DFT results

Sr2Ir2In3 in C2/m | DFT-r2SCAN | C11: 89.4 GPa | C12: 44.8 GPa | C13: 40.3 GPa | C22: 131 GPa | C23: 85.0 GPa | C33: 115 GPa